Formula & Symmetry & Method & Result \\
\hline
Sr$_{2}$HfTe$_{4}$ & No. 55 & r²SCAN+rVV10 & m$_{e}$* (DOS) 1.0 m0; N$_{c}$ at 300 K 2.5e+19 per cm³; ΔE to next CB 0.00 eV; hole eff. mass 0.49 m0; m$_{h}$* (DOS) 0.47 m0; N$_{v}$ at 300 K 8.1e+18 per cm³ \\
Na$_{2}$CeHfTe$_{4}$ & No. 10 & r²SCAN+rVV10 & ΔE$_{f}$ -1.23 eV atom⁻¹ \\